DFT results

Mo(110) (clean surface), surface Mo atom (bonded to 10 Mo, and to N of the adsorbate; 0.1 Å above the adsorbate-free surface's top heavy atom) beside intact adsorbed SiH3(NMe2), adsorbed at an areal density of 0.89/nm² | r²SCAN+rVV10 (remark: at best metastable, as a reacted form is lower) | minimum Mo–Mo bond length 2.68 Å | longest Mo–Mo bond length 3.22 Å | bond length between surface Mo and adsorbate N 2.30 Å